According to WC, the (0001) facet of 1T-Li₂NiO₂ (thickness t = 14.8 Å) has a magnetic moment per atom of 0.40 μB/atom.
At the PBEsol+U+SOC level, holmium orthovanadate (I4₁/amd, tetragonal) shows a magnetic moment per atom of 0.65 μB/atom.
According to r²SCAN, the (110) facet of MnFe₂Co (Pmm2, orthorhombic) (thickness t = 7.9 Å) has a magnetic moment per atom of 2.82 μB/atom.
According to LDA, HfZrVSe₆ (R3, rhombohedral) has a magnetic moment per atom of 0.13 μB/atom.
According to WC, a (101) film of TiHg (about 14 Å thick) has a magnetic moment per atom of 0.45 μB/atom.
According to SCAN+rVV10, a (110)-cut slab of CrIr₄ (roughly 8 Å in thickness, a {210} face of the cubic parent, outermost iridium substituted with cobalt) has a magnetic moment per atom of 0.84 μB/atom.
According to HSE06, a (10-10) film of CoNiGe (about 11 Å thick (on the ordered crystal's own axes), with Ru for the outermost Co) has a magnetic moment per atom of 0.55 μB/atom.
According to MS-B86bl, Tb₂BiO₂ (I4/mmm, tetragonal) has a magnetic moment per atom of 2.38 μB/atom.
According to PBEsol, Cs₂SrMnBr₆ (P3̄m1, trigonal) has a magnetic moment per atom of 0.50 μB/atom.
According to LDA, a (0001)-cut slab of CrCo₃ (film thickness ~8 Å) (remark: doubtful) has a magnetic moment per atom of 0.32 μB/atom.
At the r2SCAN+rVV10 level, the (112̄0) facet of Ru₄RhNi (P3m1, trigonal) (thickness t = 5.3 Å) (remark: doubtful) shows a magnetic moment per atom of 0.45 μB/atom.
According to PBEsol, the (110) facet of CrMn₂Ga (P4/mmm, tetragonal) (thickness t = 6.0 Å) (remark: doubtful) has a magnetic moment per atom of 0.64 μB/atom.
At the HSE06 level, Rb2PuCl6 (P-3m1) shows a magnetic moment per atom of 0.44 μB/atom.
According to r2SCAN+D3(BJ), an isolated sheet of ErSCl (Pmmn, orthorhombic) (2 monolayers) has a magnetic moment per atom of 1.00 μB/atom.
According to PBEsol, the (100) facet of Mn₃B₄ (Immm, orthorhombic) (thickness t = 7.3 Å) has a magnetic moment per atom of 0.73 μB/atom.
At the PBEsol level, Fe₁₂CoNi₃ (Pm3̄m, cubic) shows a magnetic moment per atom of 2.15 μB/atom.
At the PBEsol level, AgFeAsO4 (I-4) shows a magnetic moment per atom of 0.57 μB/atom.
At the r²SCAN level, the (100) facet of sodium nickel oxide (Pmmn, orthorhombic) (thickness t = 11.2 Å) shows a magnetic moment per atom of 0.36 μB/atom.
According to r²SCAN, the (110) facet of Co₄PdNi (Amm2, orthorhombic) (thickness t = 4.3 Å) has a magnetic moment per atom of 1.48 μB/atom.
At the r²SCAN level, a (010)-cut slab of FeCo₂B (~10 Å thick, outermost Co replaced by Mn) shows a magnetic moment per atom of 1.78 μB/atom.
At the vdW-DF-cx level, a (101)-cut slab of CrAl₄ (approximately 12 Å in thickness, {215}-oriented in the parent tetragonal frame, gold in place of the outermost aluminum) shows a magnetic moment per atom of 0.34 μB/atom.
At the r²SCAN level, a (101) film of V8Pt (about 11 Å thick ({310} on the underlying cubic axes), with Cr for the outermost V) (remark: doubtful) shows a magnetic moment per atom of 0.29 μB/atom.
According to r2SCAN+rVV10, the (10-10) surface of PdNi5 (P-3m1) (8.8 Å film) has a magnetic moment per atom of 0.72 μB/atom.
At the HSE06 level, the (001) surface of FeZn2 (Cmcm) (12.6 Å film) shows a magnetic moment per atom of 0.91 μB/atom.